Formula	Symmetry	Case	Theory	Remark	Result
fcc cobalt metal	-	Si on a lattice site (SiCo), 1/27 substitution	PBEsol+DMFT	-	max. long-lived d moment (PM state) 0.625 μB; maximum equal-time d-shell moment 1.586 μB
InGa4PAs4(11-20) surface	R3m, no. 160	4.0 Å thick layer	r2SCAN+D3(BJ)-ATM	-	electron affinity χ 3.6 eV
MgY2Te4	C2/m	(001) surface, 13.1 Å film	PBEsol	-	vacuum work function 4.6 eV
LaY3As4	Cmmm, no. 65	neutral Y vacancy (VY) (site 1 of 2), calculated in a cell of 48 atoms	HSE06	-	density of states N(E) averaged over approximately EF ± 0.4 eV 0.167 states/eV per atom
In3Ga4P4As3	R3m	Sb substituting for P (next to 4 In), 1 in 12	HSE06	-	calculated maximum gap around the Fermi energy 0.767 eV; calculated energy gap between occupied and unoccupied states 0.767 eV
Pt2Pd2Ni5(100) surface	C2/m, no. 12	20.8 Å thick layer	HSE06	doubtful: it includes the strain energy of another functional's geometry	γ_surf 1.7 J m-2
PdAu2(11-20) surface	R-3m, no. 166	8.5 Å thick layer	HSE06	-	calculated electronic band gap 0.0 eV
Rh2NiGe(110) surface	Fm-3m, no. 225	4.2 Å thick layer	r2SCAN	-	net magnetic moment μ 0.5 μ_B/atom
NaLuRuH6	F-43m, no. 216	Y incorporated on the Lu sublattice (YLu), 1/4 substitution	HSE06	-	calculated maximum gap around the Fermi energy 4.036 eV; calculated energy gap between occupied and unoccupied states 4.036 eV
Mg6Sb2N	Fm-3m	-	r2SCAN	-	volume 19 Å^3/atom
AgBiSBr2	Cmcm, no. 63	neutral Bi-on-Ag antisite defect (BiAg), calculated in a cell of 30 atoms	r2SCAN+D3(BJ)	-	calculated maximum gap around the Fermi energy 0.650 eV; calculated energy gap between occupied and unoccupied states 0.000 eV
germanium(II) selenide (GeSe)	R-3m, no. 166	sheet, 3-layer stack	r2SCAN+rVV10	-	average electron effective mass 0.28 m0